Simulation summary

HfSe4Sr2 [Pbam], on the lattice of Sr2HfS4 | RS-DDH+SOC | calculated lowest direct bandgap: 1.586 eV
Ag7CuGe [Imm2] | DFT (PBEsol) | vL (polycrystal): 3.912 km s⁻¹ | transverse wave speed cT in a polycrystalline solid: 1.676 km s⁻¹ | Debye temperature (elastic): 223.2 K
CrV5 [P4/mmm], on the lattice of Ta5Cr | PET-OMat-S (machine-learned potential) | frequency of the lowest Γ-point optical mode (negative values denote imaginary frequencies): 23.31 cm-1
rocksalt CHf, +0.5% uniaxial strain along [110] | DFT (PBEsol) | V/N: 12.3 Å³/atom
Cu3Si [Pmm2] | DFT (r2SCAN) | V/N: 11.7 Å³/atom
Fe5Ga [C2/m], +0.8% uniaxial strain along [010] | DFT (r2SCAN) | frequency of the lowest Γ-point optical mode (negative values denote imaginary frequencies): 126.5 cm-1
Sc3InN4 [Pmmm], +1.2% biaxial strain in the (010) plane | hybrid DFT (HSE06) | calculated energy band gap: 1.76 eV
LaY3Pd4O10 [Pm] | DFT (r2SCAN) | length of lattice vector a: 6.476 angstrom | lattice parameter b: 5.511 angstrom | unit cell dimension c: 6.485 angstrom | density: 7.112 g/cm3 | average nearest-neighbor distance: 2.094 angstrom | β (conventional cell): 90.14 deg